[PBE] tetragonal Ni2CoGe6 (I4/mmm, no. 139) (remark: without LO-TO splitting): highest phonon wavenumber at q = 0 (without LO–TO splitting) = 226 1/cm
[PBE] rhombohedral Hg2Cd3S4Se (R3m, no. 160): D_calc = 5.776 g cm⁻³, ⟨d_NN⟩ = 2.587 Å, cell parameter a = 4.253 Å, cell length c = 52.05 Å, mean distance between the mercury site and the 4 closest atoms = 2.613 Å
[PBEsol] orthorhombic Co2Fe2Mn (Fmmm, no. 69), +2.25% biaxial strain in the (001) plane, other dimensions held: total magnetic moment per atom = 2.10 μB/atom
[SevenNet-l3i5 (machine-learned potential)] rhombohedral InKS2 (R-3m, no. 166): formation energy per atom = -0.92 eV/atom
[LDA] Mo2SSe2Te (P3m1), +1.5% biaxial strain in the (0001) plane, other dimensions held: theoretical smallest valence-to-conduction band gap at the same k-point = 1.280 eV
[PBEsol] cubic TmSb (Fm-3m, no. 225): cell parameter a = 6.120 Å, D_calc = 8.424 g cm⁻³, ⟨d_NN⟩ = 3.060 Å; vs expt.: a = 6.087 Å (NaCl type)
[PBE0@PBE] cubic Ag6MgCl8 (Fm-3m, no. 225), -1.6% biaxial strain in the (110) plane: theoretical band gap E_g = 3.33 eV
[PBE] Cu2NCl (C2) (remark: doubtful: it includes the strain energy of another functional's geometry): formation energy per atom = 0.39 eV/atom